{"compound": "MgCdTe2", "space_group": "P-4m2", "system": "(112) surface", "method": "the study of adsorption in HSE06 (starting from r²SCAN+rVV10's structures)", "adsorption energy of CO by HSE06 [eV]": -0.36}
{"compound": "ZrCuSiAs-type LaZnAsO", "space_group": "P4/nmm", "system": "(102) surface", "method": "the study of adsorption in HSE06 (starting from r²SCAN's structures)", "adsorption energy of CO by HSE06 [eV]": -0.23}
{"compound": "Mo2Be3B2", "space_group": "Cmmm, #65", "system": "(010) surface plane", "method": "the study of adsorption in HSE06 (starting from r²SCAN's structures)", "remark": "on one of two sides that nearly tie", "adsorption energy of CO by HSE06 [eV]": -1.254}
{"compound": "MgSiAsP", "space_group": "Cc, #9", "system": "(010) surface plane, slab: large", "method": "the study of adsorption in HSE06 (starting from r²SCAN's structures)", "adsorption energy of CO by HSE06 [eV]": -0.44}
{"compound": "Ag2HgSiTeSe3", "space_group": "Cm, #8", "system": "(010) surface plane", "method": "the study of adsorption in HSE06 (starting from r²SCAN+rVV10's structures)", "adsorption energy of CO by HSE06 [eV]": -0.29}
{"compound": "InVCl3", "space_group": "P6_3cm, #185", "system": "(11-20) surface plane, slab: large", "method": "the study of adsorption in HSE06 (starting from r²SCAN+rVV10's structures)", "adsorption energy of CO by HSE06 [eV]": -0.03}
{"compound": "KMgP", "space_group": "P4/nmm, #129", "system": "(001) surface plane", "method": "the study of adsorption in HSE06 (starting from r²SCAN+rVV10's structures)", "adsorption energy of CO by HSE06 [eV]": -0.12}
{"compound": "TaVO5", "space_group": "Pnma, #62", "system": "(100) surface plane", "method": "the study of adsorption in HSE06 (starting from r²SCAN's structures)", "adsorption energy of CO by HSE06 [eV]": -0.39}